Computed values

Crystal & Space group & Case & Functional & Ionisation energy I at the semilocal level [eV] & Electron affinity E$_{ea}$ calculated with a semilocal XC functional [eV] \\
\hline
MgB$_{12}$C$_{2}$(100) surface & Imma & atoms: as cut & r2SCAN+rVV10 & 6.53 & 4.15 \\
CuIn$_{2}$PSe$_{2}$(100) surface & I$\bar{4}$m2 & - & r2SCAN+rVV10 & 4.84 & 4.60 \\